Simulation summary

crystal, space group, system, theory, remark, result
K2ZrAs2S6, P-3, -, r²SCAN+rVV10, -, C11 82.0 GPa; C12 37.7 GPa; C13 15.6 GPa; C33 45.6 GPa; C44 15.1 GPa; C14 2.9 GPa
Ba2Eu2BiAsO, "I4mm, no. 107", Eu-151 Moessbauer spectrometry, r²SCAN+rVV10, -, δ(Eu) relative to EuF3 -9.1 mm/s; Eu quadrupole coupling constant -27.39 mm/s; electric field gradient (EFG) Vzz at europium nuclei -21.8 ×10²¹ V/m²; EFG asymmetry parameter η at the Eu site 0.01
CaMg2Ga10, "Fmmm, no. 69", -, r²SCAN, -, unscreened Drude plasma frequency ħω_p 6.97 eV; lowest of the three principal unscreened plasma energies 6.42 eV; position of the lowest plasmon resonance 13.19 eV; −Re(ε)/Im(ε) at a wavelength of 633 nm 0.91; percentage of solar radiation absorbed by an opaque slab 19 %; visible transmittance T_vis at a film thickness of 10 nm 10 %
BiCuF6, "R-3, no. 148", -, r²SCAN, -, mh* (ab plane) 0.93 m_e; hole effective mass along the c axis 1.3 m_e
Sr2ZnMoO6, I4/m, -, r²SCAN, -, number of electrons in occupied 3d states per Zn atom 9.9; occupied Zn 3d band center relative to the valence band maximum -4.13 eV; number of electrons in occupied 4d states per Mo atom 3.4; occupied Mo 4d band center relative to the valence band maximum -4.39 eV; number of electrons in occupied 2p states per O atom 5.1; occupied O 2p band center relative to the valence band maximum -2.25 eV
Mg6HfS8, "Fm-3m, no. 225", -, r²SCAN shifted to the HSE06 gap, -, "energy at which direct absorption first reaches 10 per micrometre 3.72 eV; direct contribution to the absorption coefficient at 589 nm 0.00 per μm; ideal solar cell efficiency η (thickness L = 0.5 μm, direct absorption) 1.6 %"
ScMgGaSn, "Pmmm, no. 47", -, r²SCAN, -, C11 139 GPa; C12 40.5 GPa; C13 50.0 GPa; C22 109 GPa; C23 39.4 GPa; C33 101 GPa
ordered Ba0.125Ca0.875, "Fm-3m, no. 225", -, r²SCAN, -, volume per atom 46.0 Å^3/atom
CaScAu4Zn2, R-3m, -, r²SCAN, -, Ca 3d partial density of states at the Fermi level per eV per Ca atom 0.46; Sc 3d partial density of states at the Fermi level per eV per Sc atom 1.01; Au 5d partial density of states at the Fermi level per eV per Au atom 0.060; Zn 3d partial density of states at the Fermi level per eV per Zn atom 0.006
LaYGe3, Cmcm, -, r²SCAN, -, mean Bader atomic volume of lanthanum 23.5 Å^3; mean Bader atomic volume of yttrium 17.0 Å^3; mean Bader atomic volume of germanium 25.8 Å^3
SrLaAuS3, "Cmcm, no. 63", -, r²SCAN, -, ΔHf -1.82 eV atom⁻¹
Pd2InO4, "I41/a, no. 88", -, r²SCAN, "metallic, and in good metals electrons carry most of the heat", K/μ 2.38; speed of sound (longitudinal) 5.61 km s⁻¹; shear-wave speed cs 2.91 km s⁻¹; average elastic wave velocity vm 3.25 km s⁻¹; Debye temperature 431 K; minimum lattice thermal conductivity 1.3 W/m-K
Li2SiTe3, Cmc21, -, r²SCAN+rVV10 shifted to the HSE06 gap, -, static refractive index n(0) 2.50; electronic contribution to the dielectric constant 6.24; index of refraction n for 589 nm light 2.79; optical anisotropy Δn in the long-wavelength limit 0.141; refractive-index anisotropy at 589 nm 0.287; energy at which direct absorption first reaches 1 per micrometre 2.39 eV
NbCuGeSi, "P4/nmm, no. 129", -, r²SCAN, -, density of states at the Fermi level 0.20 per eV per atom
ScAu4Zn2Al, "R-3m, no. 166", -, r²SCAN, -, real part ε1 of the complex permittivity for 633 nm light -12; Im(ε) at 633 nm 16
Na3Y3(BO3)4, "P63mc, no. 186", -, r²SCAN shifted to the HSE06 gap, -, ordinary index no at 589 nm (E ⊥ c) 1.63; refractive index at 589 nm for light polarized along c 1.62